Calculated properties

PBE0-D3(BJ)//ωB97X-D3(BJ) predicts that the gas-phase dissociative ionization e⁻ + AlMe3(PH3) → AlMe2(PH3)⁺ + CH3 + 2 e⁻ (remark: not checked against measurements) has a thermodynamic energy threshold E_thr at 0 K of 8.67 eV. B2GP-PLYP-D3(BJ)//ωB97X-D3(BJ) predicts that dissociative electron ionisation of an isolated GaClI molecule into GaI⁺, atomic chlorine and 2 outgoing electrons (remark: not checked against measurements) has a thermodynamic energy threshold E_thr at 0 K of 11.20 eV. ωB97M-V//ωB97X-D3(BJ) gives the gas-phase dissociative ionization e⁻ + SnCl4(NHMe2) → SnCl4 + HNMe2⁺ + 2 e⁻ (remark: not checked against measurements) a thermodynamic energy threshold E_thr at 0 K of 9.03 eV. B2GP-PLYP-D3(BJ)//ωB97X-D3(BJ) gives dissociative electron ionisation of an isolated SiHFI2 molecule into SiHI2⁺, atomic fluorine and 2 outgoing electrons (remark: not checked against measurements) a thermodynamic energy threshold E_thr at 0 K of 13.55 eV. B2GP-PLYP-D3(BJ)//ωB97X-D3(BJ) predicts that the EI fragmentation AgBr + e⁻ → Br⁺ + Ag + 2e⁻ in the gas phase (remark: not checked against measurements; includes a large, rough spin-orbit shift) has a thermodynamic energy threshold E_thr at 0 K of 14.41 eV. ωB97M-V//ωB97X-D3(BJ) predicts that the electron-induced dipolar dissociation of gaseous HfF2(NH2) into F⁻ and HfF(NH2)⁺ (remark: not checked against measurements) has a thermodynamic energy threshold E_thr at 0 K of 10.30 eV. B2GP-PLYP-D3(BJ)//ωB97X-D3(BJ) gives the gas-phase dissociative electron attachment e⁻ + HfCp(OMe)2 → HfCp(OMe)⁻ + OCH3 (remark: not checked against measurements; spin-contaminated) a thermodynamic energy threshold E_thr at 0 K of 4.86 eV. r2SCAN-D4//ωB97X-D3(BJ) gives NH2⁻ formation via Ta atom loss upon electron attachment to gas-phase Ta(NH2) (remark: not checked against measurements; an atom's spin-orbit lowering may be too small) a thermodynamic energy threshold E_thr at 0 K of 3.59 eV. PBE0-D3(BJ)//ωB97X-D3(BJ) predicts that the gas-phase ion-pair formation e⁻ + EtC≡CEt → CH3CHCCCH2CH3⁺ + H⁻ + e⁻ (parent molecule: 3-hexyne) (remark: not checked against measurements) has a thermodynamic energy threshold E_thr at 0 K of 10.05 eV. PBE0-D3(BJ)//ωB97X-D3(BJ) predicts that the gas-phase ion-pair formation e⁻ + Al(acac)3 → Al(acac)2⁺ + acac⁻ + e⁻ (acac: acetylacetonato) (remark: not checked against measurements) has a thermodynamic energy threshold E_thr at 0 K of 6.23 eV. CCSD(T)//ωB97X-D3(BJ) gives the polar dissociation of an isolated InBr3(CO) molecule to InBr3⁻ and CO⁺ by electron impact (remark: not checked against measurements) a thermodynamic energy threshold E_thr at 0 K of 11.87 eV. B2GP-PLYP-D3(BJ)//ωB97X-D3(BJ) gives the gas-phase dissociative electron attachment e⁻ + LaCl2(NEtMe) → LaCl2⁻ + NEtMe (remark: not checked against measurements) a thermodynamic energy threshold E_thr at 0 K of 2.53 eV. PBE0-D3(BJ)//ωB97X-D3(BJ) predicts that the gas-phase ion-pair formation e⁻ + SiH3CH2SiH2Me → SiH2Me⁻ + CH2SiH3⁺ (rearranged) + e⁻ (parent molecule: 1,3-disilabutane) (remark: not checked against measurements) has a thermodynamic energy threshold E_thr at 0 K of 9.63 eV. B2GP-PLYP-D3(BJ)//ωB97X-D3(BJ) gives the gas-phase dissociative electron attachment e⁻ + ZnMe(NMe2) → ZnMe + NMe2⁻ (remark: not checked against measurements) a thermodynamic energy threshold E_thr at 0 K of 2.51 eV. r2SCAN-D4//ωB97X-D3(BJ) gives the gas-phase ion-pair formation e⁻ + ZrCl3(dmp) → ZrCl3⁻ + dmp⁺ (rearranged) + e⁻ (dmp: 3-dimethylaminopropyl) (remark: not checked against measurements; a ground state's spin is unsure) a thermodynamic energy threshold E_thr at 0 K of 7.36 eV. B2GP-PLYP-D3(BJ)//ωB97X-D3(BJ) gives the gas-phase dissociative ionization e⁻ + PBr3 → PBr2⁺ + Br + 2 e⁻ (remark: not checked against measurements) a thermodynamic energy threshold E_thr at 0 K of 10.92 eV. PBE0-D3(BJ)//ωB97X-D3(BJ) gives dissociative electron attachment to gas-phase SiF(NH3) giving Si(NH3)⁻ (a weakly bound complex of fragments) + F (remark: not checked against measurements) a thermodynamic energy threshold E_thr at 0 K of 5.14 eV. PBE0-D3(BJ)//ωB97X-D3(BJ) gives the gas-phase ion-pair formation e⁻ + Ru(EtCp)(CO)2 → Ru(CO)2⁺ + EtCp⁻ + e⁻ (remark: not checked against measurements) a thermodynamic energy threshold E_thr at 0 K of 9.90 eV. r2SCAN-D4//ωB97X-D3(BJ) predicts that gas-phase NH3⁺ formation via e⁻ + W(CO)5(NH3) → W(CO)5 + NH3⁺ + 2e⁻ (remark: not checked against measurements) has a thermodynamic energy threshold E_thr at 0 K of 11.38 eV. CCSD(T)//ωB97X-D3(BJ) gives the electron-induced dipolar dissociation of gaseous GaCl3(PH3) into Cl⁻ and GaCl2(PH3)⁺ (remark: not checked against measurements) a thermodynamic energy threshold E_thr at 0 K of 7.54 eV. PBE0-D3(BJ)//ωB97X-D3(BJ) gives the gas-phase ion-pair formation e⁻ + Si(OH)2(OEt)2 → Si(OH)(OEt)2⁺ + OH⁻ + e⁻ (remark: not checked against measurements) a thermodynamic energy threshold E_thr at 0 K of 10.19 eV. B2GP-PLYP-D3(BJ)//ωB97X-D3(BJ) gives the gas-phase ion-pair formation e⁻ + SnH2(PMe3) → SnH(PMe3)⁺ + H⁻ + e⁻ (remark: not checked against measurements) a thermodynamic energy threshold E_thr at 0 K of 7.92 eV. PBE0-D3(BJ)//ωB97X-D3(BJ) predicts that the gas-phase dissociative electron attachment e⁻ + InHMeCl → InHMe + Cl⁻ (remark: not checked against measurements) has a thermodynamic energy threshold E_thr at 0 K of 0.70 eV. PBE0-D3(BJ)//ωB97X-D3(BJ) gives the gas-phase dissociative electron attachment e⁻ + CuH(acac) → CuH⁻ + acac (acac: acetylacetonato) (remark: not checked against measurements) a thermodynamic energy threshold E_thr at 0 K of 2.16 eV.